{"formula": "CaCdF6Hg", "sg": "Imm2", "xc": "HSE06", "conduction-band effective mass [m_0]": 0.51}
{"formula": "N2ScY", "sg": "P3m1", "xc": "r2SCAN+SOC", "conduction-band effective mass [m_0]": 0.22}
{"formula": "Hg2Se2TeZn", "sg": "I-4m2", "xc": "LMBJ", "conduction-band effective mass [m_0]": 0.07}
{"formula": "Cd2Mg4SeTe5", "sg": "P1", "xc": "PBEsol", "conduction-band effective mass [m_0]": 0.15}
{"formula": "F6PdSr", "sg": "Fm-3m", "xc": "HSE06", "remark": "doubtful", "conduction-band effective mass [m_0]": 1.62}
{"formula": "SrCaO2", "sg": "R-3m", "xc": "mBJ", "conduction-band effective mass [m_0]": 0.65}
{"formula": "AlCa2O6Ta", "sg": "R-3", "xc": "r2SCAN+D3(BJ)-ATM", "conduction-band effective mass [m_0]": 1.31}
{"formula": "In3Al2P5", "sg": "Imm2", "xc": "PBEsol", "conduction-band effective mass [m_0]": 0.12}
{"formula": "Mg3HgS4", "sg": "P-43m", "xc": "GLLB-SC", "conduction-band effective mass [m_0]": 0.25}
{"formula": "Cl6Cs2IrLi", "sg": "Fm-3m", "xc": "HSE06", "conduction-band effective mass [m_0]": 0.74}
{"formula": "Lu4N2O3", "sg": "C2/m", "xc": "r2SCAN", "conduction-band effective mass [m_0]": 0.78}
{"formula": "BiHf2KO6", "sg": "P4mm", "xc": "PBEsol", "conduction-band effective mass [m_0]": 1.45}
{"formula": "BeAg2GeO4", "sg": "I-4", "xc": "HSE06", "conduction-band effective mass [m_0]": 0.35}
{"formula": "AlO6Sc3", "sg": "P-3m1", "xc": "mTASK", "conduction-band effective mass [m_0]": 0.76}
{"formula": "Al2MgSe4", "sg": "P-42m", "xc": "PBEsol+D3(BJ)", "conduction-band effective mass [m_0]": 0.25}
{"formula": "Br2F2KRb", "sg": "Cmcm", "xc": "HSE06", "conduction-band effective mass [m_0]": 1.12}
{"formula": "In2NbO8Ta", "sg": "P2", "xc": "LDA", "conduction-band effective mass [m_0]": 1.14}
{"formula": "ClHN2Sr4", "sg": "R-3m", "xc": "r2SCAN", "conduction-band effective mass [m_0]": 0.81}
{"formula": "Na2PSe4Tl", "sg": "I-42m", "xc": "r2SCAN", "conduction-band effective mass [m_0]": 2.48}
{"formula": "MgSe2Te2Zn3", "sg": "P3m1", "xc": "vdW-DF2", "remark": "doubtful: the gap is so narrow that the bands may be inverted", "conduction-band effective mass [m_0]": 0.06}
{"formula": "LuHBr2", "sg": "P63/mmc", "xc": "BEEF-vdW", "conduction-band effective mass [m_0]": 0.85}
{"formula": "GaIn3P2Sb2", "sg": "Cm", "xc": "HSE06", "remark": "doubtful: the gap is so narrow that the bands may be inverted", "conduction-band effective mass [m_0]": 0.04}
{"formula": "Mg3SSe2", "sg": "P3m1", "xc": "r2SCAN+D3(BJ)-ATM", "conduction-band effective mass [m_0]": 0.24}
{"formula": "AsIn5Sb4", "sg": "Cm", "xc": "HISS+SOC", "conduction-band effective mass [m_0]": 0.03}
{"formula": "BIn2N5Sc2", "sg": "R3m", "xc": "PBEsol", "conduction-band effective mass [m_0]": 0.46}
{"formula": "AuCl6InLi2", "sg": "R3", "xc": "r2SCAN", "conduction-band effective mass [m_0]": 0.50}
{"formula": "MgS2Se3Zn4", "sg": "R3m", "xc": "r2SCAN", "conduction-band effective mass [m_0]": 0.17}
{"formula": "AlGa3P3Sb", "sg": "R3m", "xc": "HISS+SOC", "conduction-band effective mass [m_0]": 0.17}
{"formula": "Hg2MgS3", "sg": "Cmc21", "xc": "optB86b-vdW", "conduction-band effective mass [m_0]": 0.11}
{"formula": "Ag3WO3F3", "sg": "R3", "xc": "r2SCAN", "conduction-band effective mass [m_0]": 0.63}
{"formula": "Sc2InAlN4", "sg": "P4mm", "xc": "HISS", "conduction-band effective mass [m_0]": 0.34}
{"formula": "ZnHfO3", "sg": "R3c", "xc": "r2SCAN", "conduction-band effective mass [m_0]": 0.41}